First-principles data

Ti2PdP2 [P6_3/mmc] by r2SCAN meta-GGA -> electronic density of states at the Fermi level N(E_F) 0.30 per eV per atom